With r²SCAN, we obtain for Ba2NpCmO6 (Fm-3m) a formation energy of -3.27 eV per atom.

Calculations on UFe2Ni (P4/mmm) with r²SCAN yield a formation energy of 0.01 eV per atom.

With r²SCAN, we obtain for Cs2Mg3ScF12 (R-3m) a formation energy of -3.54 eV per atom.

With r²SCAN, we obtain for AgS (P63/mmc) a formation energy of -0.06 eV per atom.

Calculations on Tl2BiW3O12 (R-3m) with r²SCAN yield a formation energy of -1.87 eV per atom.

Calculations on Y2TaIr4Ga3 (P-4m2) with r²SCAN yield a formation energy of -0.79 eV per atom.

With r2SCAN+rVV10, we obtain for CsYFeS3 (P21/m) a formation energy of -1.63 eV per atom.

With r²SCAN, we obtain for Ga3AsS3 (Cm) a formation energy of -0.69 eV per atom.

Calculations on Cs5PtO2Se (P4/mmm) with r2SCAN+rVV10 yield a formation energy of -1.18 eV per atom.

With r²SCAN, we obtain for VW2Mn5B2 (P4/mbm) a formation energy of -0.16 eV per atom.

Calculations on SrLaCu2O5 (P4/mmm) with r²SCAN yield a formation energy of -2.07 eV per atom.

With r²SCAN, we obtain for Cr3CoNi12 (P4/mmm) a formation energy of 0.03 eV per atom.